We ran r2SCAN+U+rVV10 on rhombohedral ordered W0.6Mo0.4Cl3 (space group R-3, no. 148) and found that its theoretical min. direct gap is 3.37 eV.

We ran r²SCAN on tetragonal CeThO4 (space group P4/mmm, no. 123) and found that its theoretical min. direct gap is 2.03 eV.

We ran HSE06 on hexagonal RbNaSe (space group P63/mmc, no. 194) and found that its theoretical min. direct gap is 2.78 eV.

When Cs2BiInCl6 (space group Fm-3m) is calculated with HSEsol, the theoretical min. direct gap is 1.54 eV, the ρ is 3.73 g/cm3 and the energy above the convex hull of competing phases is 92 meV per atom.

When trigonal MgAl2C3 (space group P-3m1, no. 164) is calculated with HSE06, the theoretical min. direct gap is 2.01 eV, the ρ is 2.67 g/cm3 and the energy above the convex hull of competing phases is 211 meV per atom.

We ran HSE06 on rhombohedral SrPtH2 (space group R-3m, no. 166) and found that its theoretical min. direct gap is 1.87 eV, its ρ is 6.96 g/cm3 and its energy above the convex hull of competing phases is 44 meV per atom.

We ran r2SCAN+rVV10 on tetragonal CsMnAs (space group P4/nmm, no. 129) and found that its theoretical min. direct gap is 1.04 eV.

We ran HSE06 on rhombohedral La3SbSe3 (space group R3c, no. 161) and found that its theoretical min. direct gap is 1.01 eV.

When monoclinic Tl2CuFeCl6 (space group P21/c, no. 14) is calculated with r2SCAN+U+rVV10, the theoretical min. direct gap is 0.46 eV.

When monoclinic PbBiSe2Br (space group C2/m, no. 12) is calculated with HSE06, the theoretical min. direct gap is 1.64 eV.

We ran HSE06 on cubic Ba2HgPb (space group Fm-3m, no. 225) and found that its theoretical min. direct gap is 0.46 eV.

When monoclinic LuThTeBr5 (space group Pm, no. 6) is calculated with HSE06, the theoretical min. direct gap is 2.29 eV.